Relaxed structures from a DFT study of these cases:
- a layer of atomic O on the Ru(10-10) surface; 10.1 O atoms/nm²
- subsurface interstitial O under the Ru(10-10) surface
- inward diffusion of O at the Ru(10-10) surface
- outward diffusion of O at the Ru(10-10) surface
- the transition state for diffusion of O into the Ru(10-10) surface

They can include metastable forms, forms that only their symmetry keeps from distorting, and reference structures, such as a clean host or a free molecule. Many lattices were held, and may come from another functional. Learned potentials proposed many of the starting structures, and made any amorphous part.

A slab (7 O and 60 Ru atoms), relaxed in rev-vdW-DF2 with the first 18 atoms held:
67
Lattice="8.127 0 0 0 8.5463 0 0 0 23.7" pbc="T T F"
Ru 1.355 1.068 5.5
Ru 4.064 1.068 5.5
Ru 6.772 1.068 5.5
Ru 1.355 5.341 5.5
Ru 4.064 5.341 5.5
Ru 6.772 5.341 5.5
Ru 0 3.205 6.282
Ru 2.709 3.205 6.282
Ru 5.418 3.205 6.282
Ru 0 7.478 6.282
Ru 2.709 7.478 6.282
Ru 5.418 7.478 6.282
Ru 0 1.068 7.846
Ru 2.709 1.068 7.846
Ru 5.418 1.068 7.846
Ru 0 5.341 7.846
Ru 2.709 5.341 7.846
Ru 5.418 5.341 7.846
Ru 1.354 3.205 8.599
Ru 4.065 3.207 8.597
Ru 6.771 3.202 8.597
Ru 1.354 7.478 8.597
Ru 4.064 7.481 8.598
Ru 6.772 7.476 8.598
Ru 1.356 1.065 10.175
Ru 4.063 1.067 10.178
Ru 6.774 1.073 10.174
Ru 1.353 5.345 10.176
Ru 4.061 5.337 10.174
Ru 6.773 5.344 10.178
Ru 2.712 3.202 10.968
Ru 5.418 3.205 10.967
Ru 8.124 3.208 10.968
Ru 0.006 7.479 10.965
Ru 2.702 7.478 10.965
Ru 5.418 7.478 10.962
Ru 8.117 1.081 12.54
Ru 2.718 5.33 12.54
Ru 2.714 1.058 12.553
Ru 5.426 1.077 12.557
Ru 5.41 5.333 12.556
Ru 8.121 5.353 12.553
Ru 1.354 3.206 13.26
Ru 4.059 3.167 13.318
Ru 6.775 3.244 13.319
Ru 1.354 7.479 13.328
Ru 4.076 7.453 13.266
Ru 6.76 7.504 13.266
Ru 6.799 1.038 14.806
Ru 1.364 1.066 14.821
Ru 1.345 5.345 14.82
Ru 4.037 5.375 14.807
Ru 4.079 1.032 14.851
Ru 6.757 5.38 14.851
Ru 5.418 7.48 15.618
Ru 0.08 3.131 15.704
Ru 5.415 3.204 15.661
Ru 2.632 3.283 15.706
Ru 0.01 7.424 15.734
Ru 2.702 7.534 15.733
O 1.45 1.897 16.626
O 6.694 2.054 16.574
O 4.144 4.363 16.577
O 1.26 4.514 16.625
O 4.156 0.123 16.655
O 6.679 6.292 16.656
O 1.355 7.478 17.08

A slab (7 O and 60 Ru atoms), relaxed in rev-vdW-DF2 with the first 18 atoms held:
67
Lattice="8.127 0 0 0 8.5463 0 0 0 23.7" pbc="T T F"
Ru 1.355 1.068 5.5
Ru 4.064 1.068 5.5
Ru 6.772 1.068 5.5
Ru 1.355 5.341 5.5
Ru 4.064 5.341 5.5
Ru 6.772 5.341 5.5
Ru 0 3.205 6.282
Ru 2.709 3.205 6.282
Ru 5.418 3.205 6.282
Ru 0 7.478 6.282
Ru 2.709 7.478 6.282
Ru 5.418 7.478 6.282
Ru 0 1.068 7.846
Ru 2.709 1.068 7.846
Ru 5.418 1.068 7.846
Ru 0 5.341 7.846
Ru 2.709 5.341 7.846
Ru 5.418 5.341 7.846
Ru 1.359 3.207 8.598
Ru 4.061 3.205 8.599
Ru 6.774 3.203 8.596
Ru 1.356 7.479 8.602
Ru 4.059 7.477 8.601
Ru 6.772 7.48 8.598
Ru 1.353 1.064 10.185
Ru 4.062 1.075 10.182
Ru 6.772 1.067 10.175
Ru 1.352 5.34 10.18
Ru 4.062 5.347 10.18
Ru 6.773 5.341 10.165
Ru 0.009 3.197 10.96
Ru 2.715 3.203 10.983
Ru 5.418 3.209 10.953
Ru 2.702 7.476 10.99
Ru 5.411 7.486 10.952
Ru 8.121 7.476 10.957
Ru 0.002 1.061 12.542
Ru 5.412 1.091 12.537
Ru 0.076 5.301 12.518
Ru 5.362 5.327 12.515
Ru 2.708 1.072 12.563
Ru 2.711 5.343 12.59
Ru 1.382 3.169 13.317
Ru 4.079 3.242 13.333
Ru 6.802 3.179 13.301
Ru 1.351 7.458 13.334
Ru 4.036 7.524 13.302
Ru 6.748 7.532 13.317
O 6.782 5.599 13.893
Ru 1.346 1.062 14.845
Ru 4.07 1.083 14.842
Ru 6.762 1.09 14.817
Ru 1.328 5.29 14.912
Ru 4.076 5.397 14.916
Ru 2.775 3.222 15.64
Ru 2.685 7.49 15.632
Ru 5.482 3.041 15.73
Ru 8.04 7.673 15.745
Ru 8.085 3.155 15.751
Ru 5.385 7.525 15.794
Ru 6.784 5.359 15.853
O 1.421 0.124 16.664
O 3.995 2.011 16.667
O 1.453 4.271 16.671
O 3.94 6.364 16.699
O 6.717 3.864 17.113
O 6.806 6.862 17.118

A slab (7 O and 60 Ru atoms), relaxed in rev-vdW-DF2 with the first 18 atoms held:
67
Lattice="8.127 0 0 0 8.5463 0 0 0 23.7" pbc="T T F"
Ru 1.355 1.068 5.5
Ru 4.064 1.068 5.5
Ru 6.772 1.068 5.5
Ru 1.355 5.341 5.5
Ru 4.064 5.341 5.5
Ru 6.772 5.341 5.5
Ru 0 3.205 6.282
Ru 2.709 3.205 6.282
Ru 5.418 3.205 6.282
Ru 0 7.478 6.282
Ru 2.709 7.478 6.282
Ru 5.418 7.478 6.282
Ru 0 1.068 7.846
Ru 2.709 1.068 7.846
Ru 5.418 1.068 7.846
Ru 0 5.341 7.846
Ru 2.709 5.341 7.846
Ru 5.418 5.341 7.846
Ru 1.355 3.207 8.603
Ru 4.06 3.205 8.599
Ru 6.773 3.206 8.598
Ru 1.357 7.481 8.6
Ru 4.061 7.479 8.597
Ru 6.774 7.475 8.594
Ru 1.347 1.067 10.182
Ru 4.067 1.079 10.179
Ru 6.772 1.07 10.165
Ru 1.356 5.334 10.183
Ru 4.062 5.344 10.178
Ru 6.772 5.339 10.176
Ru 2.706 3.2 10.986
Ru 5.418 3.216 10.963
Ru 8.12 3.207 10.965
Ru 0.007 7.465 10.954
Ru 2.711 7.474 10.971
Ru 5.412 7.478 10.954
Ru 0.086 1.004 12.502
Ru 5.346 1.024 12.505
Ru 5.402 5.383 12.544
Ru 2.71 1.068 12.587
Ru 2.707 5.343 12.555
Ru 0.008 5.352 12.554
Ru 1.358 3.18 13.326
Ru 4.05 3.259 13.296
Ru 1.362 7.437 13.341
Ru 4.073 7.505 13.327
Ru 6.786 7.464 13.293
Ru 6.761 3.371 13.358
O 6.777 1.437 13.802
Ru 1.368 5.315 14.835
Ru 1.342 1.041 14.896
Ru 4.078 1.094 14.912
Ru 4.054 5.352 14.85
Ru 6.763 5.409 14.884
Ru 2.731 3.255 15.631
Ru 2.728 7.505 15.63
Ru 6.78 1.023 15.67
Ru 8.104 3.337 15.732
Ru 0.068 7.467 15.713
Ru 5.332 3.231 15.787
Ru 5.378 7.404 15.757
O 1.444 0.082 16.692
O 3.94 2.058 16.699
O 1.404 4.39 16.654
O 3.943 6.284 16.663
O 6.86 6.302 16.671
O 6.813 2.429 16.987

A slab (7 O and 60 Ru atoms), relaxed in rev-vdW-DF2 with the first 18 atoms held:
67
Lattice="8.127 0 0 0 8.5463 0 0 0 23.7" pbc="T T F"
Ru 1.355 1.068 5.5
Ru 4.064 1.068 5.5
Ru 6.772 1.068 5.5
Ru 1.355 5.341 5.5
Ru 4.064 5.341 5.5
Ru 6.772 5.341 5.5
Ru 0 3.205 6.282
Ru 2.709 3.205 6.282
Ru 5.418 3.205 6.282
Ru 0 7.478 6.282
Ru 2.709 7.478 6.282
Ru 5.418 7.478 6.282
Ru 0 1.068 7.846
Ru 2.709 1.068 7.846
Ru 5.418 1.068 7.846
Ru 0 5.341 7.846
Ru 2.709 5.341 7.846
Ru 5.418 5.341 7.846
Ru 1.353 3.207 8.606
Ru 4.063 3.205 8.6
Ru 6.772 3.202 8.6
Ru 1.351 7.481 8.599
Ru 4.063 7.477 8.597
Ru 6.776 7.48 8.592
Ru 1.359 1.067 10.201
Ru 4.051 1.072 10.188
Ru 6.777 1.077 10.195
Ru 1.353 5.34 10.184
Ru 4.067 5.34 10.172
Ru 6.779 5.342 10.178
Ru 2.717 7.457 10.946
Ru 5.416 7.475 10.94
Ru 2.709 3.21 10.982
Ru 5.426 3.218 10.974
Ru 8.122 3.211 10.98
Ru 0.009 7.48 10.983
Ru 2.689 1.061 12.459
Ru 5.419 1.091 12.504
Ru 5.41 5.34 12.539
Ru 8.091 1.096 12.572
Ru 0.019 5.326 12.564
Ru 2.705 5.34 12.563
Ru 6.761 7.483 13.234
Ru 1.357 3.195 13.313
Ru 4.043 3.22 13.309
Ru 1.313 7.428 13.319
Ru 4.109 7.474 13.288
Ru 6.76 3.236 13.368
O 2.368 0.552 14.406
Ru 6.569 0.995 14.785
Ru 6.777 5.392 14.827
Ru 1.36 5.337 14.864
Ru 4.101 5.332 14.865
Ru 4.137 1.206 15.073
Ru 0.805 1.426 15.2
Ru 2.887 7.478 15.626
Ru 7.985 7.591 15.641
Ru 2.783 3.323 15.693
Ru 5.42 7.362 15.738
Ru 5.412 3.239 15.838
Ru 8.067 3.468 15.945
O 1.361 8.485 16.537
O 6.868 6.282 16.64
O 1.472 4.518 16.717
O 3.968 6.271 16.694
O 3.956 2.148 16.84
O 6.704 3.338 17.253

A slab (7 O and 60 Ru atoms), relaxed in rev-vdW-DF2 with the first 18 atoms held:
67
Lattice="8.127 0 0 0 8.5463 0 0 0 23.7" pbc="T T F"
Ru 1.355 1.068 5.5
Ru 4.064 1.068 5.5
Ru 6.772 1.068 5.5
Ru 1.355 5.341 5.5
Ru 4.064 5.341 5.5
Ru 6.772 5.341 5.5
Ru 0 3.205 6.282
Ru 2.709 3.205 6.282
Ru 5.418 3.205 6.282
Ru 0 7.478 6.282
Ru 2.709 7.478 6.282
Ru 5.418 7.478 6.282
Ru 0 1.068 7.846
Ru 2.709 1.068 7.846
Ru 5.418 1.068 7.846
Ru 0 5.341 7.846
Ru 2.709 5.341 7.846
Ru 5.418 5.341 7.846
Ru 1.361 3.205 8.597
Ru 4.058 3.203 8.598
Ru 6.772 3.204 8.593
Ru 1.36 7.483 8.596
Ru 4.058 7.481 8.596
Ru 6.773 7.479 8.594
Ru 1.354 1.068 10.194
Ru 4.065 1.069 10.196
Ru 6.773 1.072 10.181
Ru 1.363 5.336 10.176
Ru 4.054 5.341 10.175
Ru 6.773 5.348 10.171
Ru 0.015 7.476 10.946
Ru 0.006 3.203 10.961
Ru 2.709 3.2 10.99
Ru 5.409 3.204 10.961
Ru 2.708 7.481 10.977
Ru 5.409 7.474 10.951
Ru 0.004 1.052 12.539
Ru 5.423 1.058 12.532
Ru 0.022 5.349 12.524
Ru 5.395 5.354 12.533
Ru 2.705 1.075 12.605
Ru 2.71 5.339 12.572
Ru 6.767 3.302 13.154
Ru 6.773 7.422 13.191
Ru 1.326 3.171 13.346
Ru 4.088 3.221 13.331
Ru 1.343 7.45 13.332
Ru 4.068 7.52 13.313
Ru 6.787 5.39 14.834
Ru 6.801 0.674 14.858
Ru 1.307 1.085 14.912
Ru 4.119 1.078 14.924
Ru 1.39 5.326 14.864
Ru 4.055 5.324 14.866
O 6.736 2.571 14.971
Ru 2.694 3.218 15.636
Ru 2.74 7.51 15.604
Ru 5.303 7.373 15.693
Ru 0.136 7.445 15.784
Ru 0.141 3.412 15.925
Ru 5.206 3.259 15.951
O 6.844 6.4 16.621
O 1.446 0.091 16.702
O 1.574 4.518 16.728
O 3.914 6.255 16.67
O 3.873 1.992 16.75
O 6.765 3.446 17.132

A slab (7 O and 60 Ru atoms), relaxed in rev-vdW-DF2 with the first 18 atoms held:
67
Lattice="8.127 0 0 0 8.5463 0 0 0 23.7" pbc="T T F"
Ru 1.355 1.068 5.5
Ru 4.064 1.068 5.5
Ru 6.772 1.068 5.5
Ru 1.355 5.341 5.5
Ru 4.064 5.341 5.5
Ru 6.772 5.341 5.5
Ru 0 3.205 6.282
Ru 2.709 3.205 6.282
Ru 5.418 3.205 6.282
Ru 0 7.478 6.282
Ru 2.709 7.478 6.282
Ru 5.418 7.478 6.282
Ru 0 1.068 7.846
Ru 2.709 1.068 7.846
Ru 5.418 1.068 7.846
Ru 0 5.341 7.846
Ru 2.709 5.341 7.846
Ru 5.418 5.341 7.846
Ru 1.352 3.185 8.621
Ru 4.067 3.186 8.618
Ru 6.773 3.206 8.621
Ru 1.351 7.492 8.568
Ru 4.067 7.491 8.567
Ru 6.773 7.492 8.614
Ru 1.199 5.467 10.118
Ru 4.212 5.465 10.115
Ru 1.297 0.984 10.172
Ru 4.12 0.989 10.172
Ru 6.772 1.076 10.199
Ru 6.769 5.327 10.232
Ru 2.71 2.823 11.015
Ru 5.424 3.184 10.992
Ru 8.119 3.182 10.995
O 2.705 4.71 11.026
Ru 2.709 7.497 11.021
Ru 5.444 7.495 11.026
Ru 8.096 7.492 11.033
Ru 5.431 1.084 12.595
Ru 8.114 1.074 12.599
Ru 0.011 5.323 12.603
Ru 5.413 5.333 12.602
Ru 2.694 0.987 12.698
Ru 2.718 5.444 12.805
Ru 1.378 3.154 13.344
Ru 4.05 3.206 13.342
Ru 6.764 7.483 13.314
Ru 6.777 3.228 13.378
Ru 1.308 7.452 13.418
Ru 4.098 7.526 13.392
Ru 6.761 1.049 14.865
Ru 1.301 1.087 14.915
Ru 4.092 1.096 14.944
Ru 1.341 5.283 14.938
Ru 4.082 5.328 14.945
Ru 6.776 5.367 14.902
Ru 2.75 3.216 15.698
Ru 2.711 7.515 15.715
Ru 8.069 7.555 15.707
Ru 5.43 3.11 15.81
Ru 8.052 3.249 15.792
Ru 5.454 7.422 15.763
O 1.361 0.081 16.695
O 1.421 4.326 16.724
O 3.974 6.343 16.697
O 6.867 6.298 16.703
O 3.96 2.012 16.751
O 6.758 3.132 17.185

A slab (7 O and 60 Ru atoms), relaxed in rev-vdW-DF2 with the first 18 atoms held:
67
Lattice="8.127 0 0 0 8.5463 0 0 0 23.7" pbc="T T F"
Ru 1.355 1.068 5.5
Ru 4.064 1.068 5.5
Ru 6.772 1.068 5.5
Ru 1.355 5.341 5.5
Ru 4.064 5.341 5.5
Ru 6.772 5.341 5.5
Ru 0 3.205 6.282
Ru 2.709 3.205 6.282
Ru 5.418 3.205 6.282
Ru 0 7.478 6.282
Ru 2.709 7.478 6.282
Ru 5.418 7.478 6.282
Ru 0 1.068 7.846
Ru 2.709 1.068 7.846
Ru 5.418 1.068 7.846
Ru 0 5.341 7.846
Ru 2.709 5.341 7.846
Ru 5.418 5.341 7.846
Ru 1.354 3.201 8.616
Ru 4.049 3.197 8.598
Ru 6.785 3.2 8.593
Ru 1.356 7.482 8.609
Ru 4.057 7.479 8.595
Ru 6.779 7.478 8.593
Ru 4.067 1.048 10.187
Ru 6.772 1.049 10.179
Ru 1.354 1.057 10.202
Ru 1.356 5.336 10.199
Ru 4.029 5.357 10.162
Ru 6.809 5.353 10.164
Ru 5.419 3.319 10.785
Ru 5.416 7.406 10.908
Ru 2.708 3.188 11
Ru 8.125 3.19 11.001
Ru 0.01 7.476 10.975
Ru 2.702 7.48 10.986
Ru 5.411 0.72 12.559
Ru 0.001 1.039 12.588
Ru 2.696 1.033 12.609
O 5.453 2.615 12.571
Ru 0.037 5.352 12.565
Ru 2.68 5.353 12.565
Ru 5.415 5.362 12.594
Ru 1.369 3.152 13.297
Ru 1.348 7.44 13.337
Ru 6.817 7.406 13.335
Ru 4.005 7.425 13.376
Ru 3.922 3.339 13.462
Ru 6.944 3.345 13.528
Ru 6.762 1.011 14.837
Ru 1.316 1.077 14.889
Ru 4.085 1.067 14.905
Ru 1.358 5.313 14.867
Ru 4.065 5.389 14.969
Ru 6.785 5.416 14.977
Ru 2.753 3.223 15.721
Ru 2.693 7.507 15.684
Ru 8.095 7.558 15.683
Ru 5.449 3.082 15.811
Ru 8.07 3.272 15.837
Ru 5.446 7.438 15.776
O 1.367 0.112 16.688
O 3.953 1.992 16.719
O 1.44 4.366 16.68
O 3.966 6.377 16.736
O 6.883 6.352 16.754
O 6.785 3.096 17.206

A slab (7 O and 60 Ru atoms), relaxed in rev-vdW-DF2 with the first 18 atoms held:
67
Lattice="8.127 0 0 0 8.5463 0 0 0 23.7" pbc="T T F"
Ru 1.355 1.068 5.5
Ru 4.064 1.068 5.5
Ru 6.772 1.068 5.5
Ru 1.355 5.341 5.5
Ru 4.064 5.341 5.5
Ru 6.772 5.341 5.5
Ru 0 3.205 6.282
Ru 2.709 3.205 6.282
Ru 5.418 3.205 6.282
Ru 0 7.478 6.282
Ru 2.709 7.478 6.282
Ru 5.418 7.478 6.282
Ru 0 1.068 7.846
Ru 2.709 1.068 7.846
Ru 5.418 1.068 7.846
Ru 0 5.341 7.846
Ru 2.709 5.341 7.846
Ru 5.418 5.341 7.846
Ru 1.357 3.205 8.605
Ru 4.06 3.202 8.601
Ru 6.773 3.211 8.56
Ru 1.358 7.474 8.601
Ru 4.06 7.473 8.6
Ru 6.774 7.469 8.601
Ru 6.772 1.027 10.119
Ru 1.373 1.035 10.181
Ru 4.043 1.045 10.178
Ru 1.357 5.358 10.2
Ru 4.058 5.363 10.191
Ru 6.773 5.355 10.191
Ru 0.133 3.229 10.888
Ru 5.278 3.24 10.883
Ru 2.707 3.204 11.01
Ru 0.007 7.467 10.98
Ru 2.711 7.484 11.001
Ru 5.407 7.472 10.981
O 6.759 2.557 11.989
Ru 0.048 1.02 12.604
Ru 5.382 1.029 12.605
Ru 2.705 1.064 12.611
Ru 0.012 5.343 12.598
Ru 2.716 5.355 12.598
Ru 5.415 5.356 12.604
Ru 1.382 3.192 13.345
Ru 4.047 3.254 13.333
Ru 4.063 7.513 13.344
Ru 6.766 7.477 13.327
Ru 1.353 7.436 13.363
Ru 6.803 3.378 13.736
Ru 1.33 1.096 14.902
Ru 4.101 1.129 14.914
Ru 6.772 1.06 14.9
Ru 1.363 5.296 14.898
Ru 4.082 5.363 14.911
Ru 6.783 5.471 15.001
Ru 2.759 3.243 15.678
Ru 2.692 7.519 15.656
Ru 0 7.588 15.681
Ru 5.425 7.483 15.761
Ru 5.432 3.133 15.932
Ru 8.05 3.289 15.936
O 1.418 0.127 16.699
O 3.939 1.999 16.748
O 1.458 4.379 16.72
O 3.968 6.378 16.684
O 6.878 6.43 16.758
O 6.753 3.136 17.324

A slab (7 O and 60 Ru atoms), relaxed in rev-vdW-DF2 with the first 18 atoms held:
67
Lattice="8.127 0 0 0 8.5463 0 0 0 23.7" pbc="T T F"
Ru 1.355 1.068 5.5
Ru 4.064 1.068 5.5
Ru 6.772 1.068 5.5
Ru 1.355 5.341 5.5
Ru 4.064 5.341 5.5
Ru 6.772 5.341 5.5
Ru 0 3.205 6.282
Ru 2.709 3.205 6.282
Ru 5.418 3.205 6.282
Ru 0 7.478 6.282
Ru 2.709 7.478 6.282
Ru 5.418 7.478 6.282
Ru 0 1.068 7.846
Ru 2.709 1.068 7.846
Ru 5.418 1.068 7.846
Ru 0 5.341 7.846
Ru 2.709 5.341 7.846
Ru 5.418 5.341 7.846
Ru 1.352 3.224 8.62
Ru 4.065 3.222 8.617
Ru 6.773 3.204 8.619
Ru 1.351 7.467 8.571
Ru 4.067 7.467 8.566
Ru 6.772 7.462 8.613
Ru 1.205 0.943 10.125
Ru 4.213 0.943 10.123
Ru 6.772 1.085 10.225
Ru 6.77 5.338 10.2
Ru 1.299 5.418 10.17
Ru 4.118 5.421 10.164
O 2.71 1.688 11.049
Ru 5.424 3.229 10.991
Ru 8.118 3.228 10.993
Ru 2.712 3.575 11.005
Ru 2.709 7.457 11.024
Ru 5.443 7.461 11.031
Ru 8.097 7.458 11.023
Ru 5.423 1.089 12.596
Ru 8.125 1.076 12.591
Ru 0.001 5.329 12.603
Ru 5.419 5.338 12.603
Ru 2.722 5.407 12.688
Ru 2.702 0.954 12.827
Ru 1.374 3.186 13.345
Ru 4.045 3.237 13.339
Ru 6.765 7.472 13.316
Ru 6.777 3.226 13.375
Ru 1.316 7.419 13.404
Ru 4.099 7.491 13.405
Ru 6.766 1.042 14.864
Ru 1.298 1.081 14.942
Ru 1.355 5.279 14.913
Ru 4.098 5.32 14.912
Ru 6.783 5.359 14.904
Ru 4.105 1.083 14.97
Ru 2.766 3.225 15.698
Ru 2.66 7.456 15.734
Ru 8.087 7.542 15.694
Ru 5.432 3.109 15.811
Ru 8.058 3.245 15.788
Ru 5.502 7.431 15.751
O 1.367 0.074 16.711
O 1.418 4.323 16.707
O 6.88 6.279 16.705
O 3.997 6.359 16.667
O 3.961 2.006 16.761
O 6.767 3.133 17.182

A slab (7 O and 60 Ru atoms), relaxed in rev-vdW-DF2 with the first 18 atoms held:
67
Lattice="8.127 0 0 0 8.5463 0 0 0 23.7" pbc="T T F"
Ru 1.355 1.068 5.5
Ru 4.064 1.068 5.5
Ru 6.772 1.068 5.5
Ru 1.355 5.341 5.5
Ru 4.064 5.341 5.5
Ru 6.772 5.341 5.5
Ru 0 3.205 6.282
Ru 2.709 3.205 6.282
Ru 5.418 3.205 6.282
Ru 0 7.478 6.282
Ru 2.709 7.478 6.282
Ru 5.418 7.478 6.282
Ru 0 1.068 7.846
Ru 2.709 1.068 7.846
Ru 5.418 1.068 7.846
Ru 0 5.341 7.846
Ru 2.709 5.341 7.846
Ru 5.418 5.341 7.846
Ru 1.339 3.213 8.596
Ru 4.078 3.21 8.592
Ru 6.774 3.21 8.609
Ru 1.351 7.481 8.598
Ru 4.068 7.477 8.593
Ru 6.771 7.476 8.608
Ru 1.322 1.052 10.17
Ru 4.097 1.055 10.166
Ru 6.773 1.072 10.198
Ru 1.357 5.364 10.186
Ru 4.058 5.365 10.18
Ru 6.77 5.351 10.2
Ru 2.709 3.092 10.777
Ru 2.712 7.546 10.918
Ru 0.001 3.22 11.003
Ru 5.419 3.22 10.991
Ru 5.424 7.476 10.983
Ru 8.12 7.475 10.979
Ru 2.709 1.054 12.6
Ru 5.448 1.07 12.563
Ru 8.099 1.053 12.568
O 2.709 3.81 12.552
Ru 5.428 5.374 12.599
Ru 8.122 5.376 12.593
Ru 2.72 5.701 12.585
Ru 6.785 3.252 13.287
Ru 6.769 7.505 13.307
Ru 1.291 7.525 13.389
Ru 4.129 7.574 13.388
Ru 1.202 3.067 13.482
Ru 4.233 3.113 13.479
Ru 1.325 1.009 14.943
Ru 6.751 1.057 14.889
Ru 1.352 5.333 14.855
Ru 6.764 5.345 14.886
Ru 4.059 5.377 14.916
Ru 4.053 1.059 14.987
Ru 8.107 3.235 15.735
Ru 2.723 3.251 15.687
Ru 2.702 7.5 15.691
Ru 8.1 7.493 15.681
Ru 5.349 3.118 15.796
Ru 5.421 7.406 15.762
O 1.328 0.051 16.731
O 6.842 2.054 16.675
O 1.327 4.376 16.664
O 3.968 6.313 16.705
O 6.85 6.284 16.687
O 3.938 2.02 16.763

A slab (7 O and 60 Ru atoms), relaxed in rev-vdW-DF2 with the first 18 atoms held:
67
Lattice="8.127 0 0 0 8.5463 0 0 0 23.7" pbc="T T F"
Ru 1.355 1.068 5.5
Ru 4.064 1.068 5.5
Ru 6.772 1.068 5.5
Ru 1.355 5.341 5.5
Ru 4.064 5.341 5.5
Ru 6.772 5.341 5.5
Ru 0 3.205 6.282
Ru 2.709 3.205 6.282
Ru 5.418 3.205 6.282
Ru 0 7.478 6.282
Ru 2.709 7.478 6.282
Ru 5.418 7.478 6.282
Ru 0 1.068 7.846
Ru 2.709 1.068 7.846
Ru 5.418 1.068 7.846
Ru 0 5.341 7.846
Ru 2.709 5.341 7.846
Ru 5.418 5.341 7.846
Ru 1.351 3.207 8.597
Ru 4.063 3.205 8.602
Ru 6.778 3.204 8.597
Ru 1.352 7.48 8.593
Ru 4.063 7.478 8.596
Ru 6.774 7.477 8.592
Ru 1.353 1.069 10.181
Ru 4.062 1.071 10.18
Ru 6.777 1.079 10.175
Ru 1.357 5.335 10.183
Ru 4.061 5.341 10.179
Ru 6.77 5.335 10.181
Ru 5.416 7.474 10.94
Ru 0.001 3.211 11.003
Ru 2.717 3.206 10.982
Ru 5.412 3.207 10.981
Ru 0 7.471 10.951
Ru 2.703 7.482 10.953
Ru 5.433 1.079 12.531
Ru 8.125 1.072 12.54
Ru 2.704 5.342 12.545
Ru 5.411 5.349 12.54
Ru 2.693 1.068 12.564
Ru 0 5.34 12.572
Ru 4.063 7.534 13.213
Ru 1.377 3.176 13.331
Ru 4.059 3.164 13.262
Ru 1.352 7.44 13.301
Ru 6.766 7.467 13.25
Ru 6.764 3.245 13.357
Ru 6.78 1.003 14.762
Ru 4.07 5.668 14.849
Ru 4.076 1.011 14.86
Ru 1.278 1.063 14.881
Ru 1.373 5.306 14.862
Ru 6.724 5.37 14.888
O 4.021 3.768 15.221
Ru 8.11 7.489 15.588
Ru 8.06 3.284 15.694
Ru 5.552 7.519 15.7
Ru 2.591 7.553 15.673
Ru 5.622 2.885 15.887
Ru 2.41 3.027 16.084
O 1.238 0.105 16.692
O 3.812 1.825 16.674
O 1.278 4.456 16.7
O 6.86 6.311 16.679
O 4.001 6.567 16.678
O 6.933 2.839 17.214

A slab (7 O and 60 Ru atoms), relaxed in rev-vdW-DF2 with the first 18 atoms held:
67
Lattice="8.127 0 0 0 8.5463 0 0 0 23.7" pbc="T T F"
Ru 1.355 1.068 5.5
Ru 4.064 1.068 5.5
Ru 6.772 1.068 5.5
Ru 1.355 5.341 5.5
Ru 4.064 5.341 5.5
Ru 6.772 5.341 5.5
Ru 0 3.205 6.282
Ru 2.709 3.205 6.282
Ru 5.418 3.205 6.282
Ru 0 7.478 6.282
Ru 2.709 7.478 6.282
Ru 5.418 7.478 6.282
Ru 0 1.068 7.846
Ru 2.709 1.068 7.846
Ru 5.418 1.068 7.846
Ru 0 5.341 7.846
Ru 2.709 5.341 7.846
Ru 5.418 5.341 7.846
Ru 1.355 3.208 8.601
Ru 4.061 3.204 8.603
Ru 6.776 3.205 8.597
Ru 1.355 7.48 8.592
Ru 4.062 7.476 8.598
Ru 6.772 7.474 8.597
Ru 1.353 1.065 10.175
Ru 4.066 1.069 10.182
Ru 6.767 1.067 10.174
Ru 1.357 5.334 10.176
Ru 4.069 5.341 10.187
Ru 6.764 5.346 10.187
Ru 8.124 7.474 10.942
Ru 2.725 3.203 10.976
Ru 5.424 3.209 10.966
Ru 8.113 3.212 10.979
Ru 2.711 7.478 10.958
Ru 5.408 7.475 10.963
Ru 2.711 1.059 12.542
Ru 5.425 1.105 12.535
Ru 8.125 1.069 12.516
Ru 2.718 5.329 12.547
Ru 0.001 5.339 12.553
Ru 5.412 5.345 12.564
Ru 1.361 3.172 13.277
Ru 4.069 3.216 13.315
Ru 6.781 3.229 13.306
Ru 1.354 7.427 13.277
Ru 4.058 7.491 13.298
Ru 6.764 7.483 13.274
Ru 6.754 1.047 14.779
Ru 1.296 1.082 14.802
Ru 1.378 5.3 14.829
Ru 4.027 1.021 14.856
Ru 4.053 5.4 14.904
Ru 6.819 5.352 14.929
Ru 2.682 3.192 15.589
Ru 0.012 7.536 15.566
Ru 2.578 7.508 15.625
Ru 0.129 3.2 15.746
Ru 5.55 7.517 15.659
O 5.393 4.558 16.097
Ru 5.405 2.67 16.191
O 1.307 0.141 16.626
O 3.98 6.619 16.619
O 3.724 1.85 16.704
O 1.464 4.436 16.656
O 6.955 6.43 16.688
O 7.047 2.76 17.13
